{"formula": "N-adatom 2×2 surface of GaN(0001), covered with H", "case": "reaction GeH4(g) + H* → GeH3* + H2(g) (exchange with a surface group; the molecule's H atom bonds to the surface group's H atom, and the rest of the molecule stays on the surface) at a surface N adatom, 1.05 nm² surface cell", "xc": "HSE06-D3(BJ)//r²SCAN+rVV10", "remark": "not checked against measurements", "E_ads before reaction (negative = bound) [eV]": -0.39, "reaction energy with both reactants and products at infinite separation [eV]": -0.01, "E(adsorbed products) − E(separated reactants), before desorption [eV]": -0.12, "energy required to desorb the gaseous product [eV]": 0.11}
{"formula": "AlN (10-10) surface, NH2:Al = 1:1 and H:N = 1:1 in the top layer, NH2 on Al and H on N", "case": "reaction N-H* + AlBr3 → N-AlBr2* + HBr (first ligand exchange), 0.93 nm² surface cell", "xc": "HSE06-D3(BJ)//r²SCAN+rVV10", "remark": "not checked against measurements", "E_ads before reaction (negative = bound) [eV]": -2.73, "reaction energy with both reactants and products at infinite separation [eV]": -1.30, "E(separated products, best site found) − E(separated reactants) [eV]": -1.87, "E(adsorbed products) − E(separated reactants), before desorption [eV]": -2.81, "energy required to desorb the gaseous product [eV]": 1.51}
{"formula": "clean amorphous HfO2 surface", "case": "etch step *HfF3 + HF(g) → *HfF3-F + H (on 1 O) (HF splitting its H-F bond; once the site has reacted with 3 HF), 1.19 nm² surface cell", "xc": "RPBE//r²SCAN+rVV10", "remark": "not checked against measurements; one patch of a glass that a learned potential made", "E_ads before reaction (negative = bound) [eV]": -0.29}
{"formula": "a-SiO2 with 4.1 surface OH sites per nm²", "case": "etch step (*O)SiF3 + H2(g) → *OH + SiHF3(g) (H2 breaking the last Si-O back bond; once the site has reacted with 2 HF), Si site with initial Si-F bond lengths of 1.56, 1.57 and 1.57 Å and Si-O of 1.60 Å, cleavage of the 1.60 Å bond, 1.45 nm² surface cell", "xc": "r²SCAN+rVV10", "remark": "not checked against measurements; one patch of a glass that a learned potential made; one site of one small amorphous model; the surface is metastable, as it has a lower form", "adsorption energy E_ads before reaction (negative = exothermic) [eV]": -0.08, "E_rxn (non-interacting products minus non-interacting reactants) [eV]": 1.35, "E(separated products) − E(separated reactants) at the best site found [eV]": 1.16, "reaction energy ΔEr (free reactants to adsorbed products, desorption excluded) [eV]": 0.89}
{"formula": "clean Si(001)-2×1, with one P atom in the nearest like top site that isn't bonded to the site", "case": "reaction BH3(g) → BH2* + H* (dissociative adsorption) at the two atoms of one dimer (bare Si and bare Si), 2.36 nm² cell", "xc": "RPBE//r²SCAN+rVV10", "remark": "not checked against measurements", "E_ads before reaction (negative = bound) [eV]": -1.68, "energy of the product relative to the separated reactants [eV]": -1.68}
{"formula": "unpassivated, adsorbate-free Si(001) surface, 2×1", "case": "reaction SnH4(g) → SnH3* + H* (dissociative adsorption) at the two atoms of one dimer (bare Ge and bare Ge), 2.36 nm² surface cell", "xc": "RPBE//r²SCAN+rVV10", "remark": "not checked against measurements", "E_ads before reaction (negative = bound) [eV]": -0.11, "energy of the product relative to the separated reactants [eV]": -1.24}
{"formula": "otherwise H-covered Si(001)-2×1 with rebonded SB steps", "case": "reaction SiH3Cl(g) → SiH3* + Cl* (dissociative adsorption) at two neighbouring rebonded atoms at a step's foot (bare Si and bare Si), 4.73 nm² cell", "xc": "r²SCAN+rVV10", "remark": "not checked against measurements", "E_ads before reaction (negative = bound) [eV]": -0.31, "energy of the product relative to the separated reactants [eV]": -2.55}
{"formula": "clean InP(001)-2×4 with mixed dimers", "case": "reaction Ga(CH3)3(g) → Ga(CH3)2* + CH3* (dissociative adsorption; Ga(CH3)2 goes to the P atom and CH3 to the In atom) at the two atoms of one dimer (bare In and bare P), 2.77 nm² cell", "xc": "r²SCAN+rVV10", "remark": "not checked against measurements", "E_ads before reaction (negative = bound) [eV]": -0.86, "energy of the product relative to the separated reactants [eV]": -1.16}
{"formula": "H-Ge(100) surface (2×1, 1 H on each dimer atom)", "case": "etch step (*Ge)2GeF2 + H2O(g) → (*Ge)GeF2(OH) + *GeH (H2O breaking the Ge-Ge back bond; once the site has reacted with 1 HF), 1.28 nm² surface cell", "xc": "rev-vdW-DF2//r²SCAN+rVV10", "remark": "not checked against measurements", "adsorption energy E_ads before reaction (negative = exothermic) [eV]": -0.33, "E(product) − E(separated reactants) [eV]": 0.29}
{"formula": "H-covered 4H-SiC(0001) with bilayer steps", "case": "reaction NH2(g) + H* → NH3(g) (abstraction by a radical) at a surface C atom at a step's edge, 2.62 nm² cell", "xc": "r²SCAN+rVV10", "remark": "not checked against measurements", "E_ads before reaction (negative = bound) [eV]": -0.22, "reaction energy with both reactants and products at infinite separation [eV]": -0.40, "E(adsorbed products) − E(separated reactants), before desorption [eV]": -0.65, "energy required to desorb the gaseous product [eV]": 0.25}
{"formula": "otherwise H-covered Si0.75Ge0.25(001)-2×1", "case": "reaction Si2H6(g) → SiH3* + SiH3* (dissociative adsorption) at the two atoms of one dimer (bare Si and bare Si), 2.41 nm² cell", "xc": "HSE06-D3(BJ)//r²SCAN+rVV10 with a ωB97M-V cluster correction", "remark": "not checked against measurements; one random arrangement of the alloy", "E_ads before reaction (negative = bound) [eV]": -0.56, "energy of the product relative to the separated reactants [eV]": -2.79}
{"formula": "bare GaAs(110)", "case": "etch step HF(g) → F (on 1 Ga) + H (on 1 As) (HF splitting its H-F bond, starting over Ga and As), 1.35 nm² cell", "xc": "HSE06-D3(BJ)//r²SCAN+rVV10", "remark": "not checked against measurements", "adsorption energy E_ads before reaction (negative = exothermic) [eV]": -0.49, "E(product) − E(separated reactants) [eV]": -0.55, "energy of the same dissociation (from the separated reactants to its lowest product found, which may be bonded otherwise than in the equation) [eV]": -0.82}
{"formula": "unpassivated, adsorbate-free Ge(001) surface, 2×1", "case": "reaction PH3(g) → PH2* + H* (dissociative adsorption; PH2 goes to the Ga atom and H to the Ge atom) at the two atoms of one dimer (bare Ge and bare Ga), 2.56 nm² surface cell", "xc": "rev-vdW-DF2//r²SCAN+rVV10", "remark": "not checked against measurements; the adsorbed state is at another site", "E_ads before reaction (negative = bound) [eV]": -0.83}
{"formula": "strained Si0.25Ge0.75(001)-(2×1):H, lattice-matched in plane to Si (−3.0%), with the reaction site excluded from the H coverage", "case": "reaction Si2H6(g) → SiH3* + SiH3* (dissociative adsorption) at the two atoms of one dimer (bare Si and bare Si), 2.36 nm² surface cell", "xc": "HSE06-D3(BJ)//r²SCAN+rVV10 with a ωB97M-V cluster correction", "remark": "not checked against measurements; one random arrangement of the alloy", "E_ads before reaction (negative = bound) [eV]": -0.61, "energy of the product relative to the separated reactants [eV]": -2.74}
{"formula": "six-coordinate site of α-AlF3(01-12)", "case": "ligand transfer F* + TiCl4 → Cl* + TiFCl3, which hands Cl to a top Al atom (originally bonded to 6 F), 1.92 nm² surface cell", "xc": "HSE06-D3(BJ)//r²SCAN+rVV10", "remark": "not checked against measurements", "E_ads before reaction (negative = bound) [eV]": -1.49, "energy of the separated products relative to the separated reactants [eV]": 0.11, "energy of the adsorbed products relative to the separated reactants, before desorption [eV]": -1.01, "E_des(product) [eV]": 1.12}
{"formula": "amorphous Si3N4 with 4.3 NH2 and 4.3 NH per nm²", "case": "reaction N-H* + HfCl4 → N-HfCl3* + HCl (first ligand exchange), 1.16 nm² cell", "xc": "ωB97M-V//r²SCAN+rVV10", "remark": "not checked against measurements; one patch of a glass that a learned potential made", "E_ads before reaction (negative = bound) [eV]": -2.29}
{"formula": "hydroxylated anatase TiO2(001), with 4.7 terminal OH per nm²", "case": "reaction OH* + CF3COOH → O2CCF3* + H2O (surface group's replacement), 1.28 nm² cell", "xc": "ωB97M-V//r²SCAN+rVV10", "remark": "not checked against measurements", "E_ads before reaction (negative = bound) [eV]": -0.85, "reaction energy with both reactants and products at infinite separation [eV]": -0.12, "E(separated products, best site found) − E(separated reactants) [eV]": -0.14, "E(adsorbed products) − E(separated reactants), before desorption [eV]": -0.81, "energy required to desorb the gaseous product [eV]": 0.70}
{"formula": "bare Cu2O(111) facet", "case": "reaction SiMe3(NMe2) → SiMe3* + NMe2* (dissociative adsorption), 1.24 nm² surface cell", "xc": "r²SCAN+rVV10", "remark": "not checked against measurements; the reference surface relaxed to a lower form", "E_ads before reaction (negative = bound) [eV]": -1.68, "energy of the product relative to the separated reactants [eV]": -1.27, "reaction energy for the lowest-energy site found, from separated reactants to product [eV]": -1.51}